We ran GGA-PBE on ordered CdS0.125Se0.875 [Pm, No. 6] (+3% shear strain between [100] and [010]) and found that its electron effective mass m* is 0.08 m_0.
We ran LDA on ordered Ge0.25Sn0.75S1.75Se0.25 [P3m1, No. 156] (remark: doubtful: the gap is so narrow that the bands may be inverted) and found that its electron effective mass m* is 0.37 m_0.
When TiO2 [P3_221, No. 154] (-1.5% biaxial strain in the (0001) plane) is calculated with GFN1-xTB (tight binding), the electron effective mass m* is 2.20 m_0. Measurements on unstrained TiO2 (anatase, I41/amd) find an electron mass of 1 m_e (single crystal).
When h-BN [P6_3/mmc, No. 194] (-2.25% biaxial strain in the (0001) plane) is calculated with rev-vdW-DF2, the electron effective mass m* is 0.52 m_0.